Compound & Case & Method & Remark & Energy of the reversed state relative to the start, with the dopants left in place [meV per formula unit] & Spontaneous polarization (half the charge switched along c) [μC/cm²] \\
\hline
vacancy-compensated Cd-doped Pca2₁ Hf$_{0.5}$Zr$_{0.5}$O$_2$, Cd on 3.12% of cation sites and vacancies on 1.56% of O sites & σ = 0, one Zr$_{16}$Hf$_{15}$CdO$_{63}$ SQS supercell, coherent polarization reversal with polar/spacer layer exchange & r2SCAN meta-GGA & not checked against measurements & 13.9 & 48.6 \\
polar Pca2₁ ZrO$_2$ with cation-site fractions of 6.25% Y and 6.25% Ta & uniform switching through the tetragonal structure, (001) film, ε$_{biax}$ = +2%, one quasirandom Zr$_{28}$Y$_2$Ta$_2$O$_{64}$ cell & r²SCAN+rVV10 & not checked against measurements; the tetragonal structure is no minimum here, so the path may pass by others & -3.9 & 44.3 \\